Computed values

r2SCAN+rVV10 gives Mn2TeCl2 (Ibam) an enthalpy of formation of -1.13 eV/atom.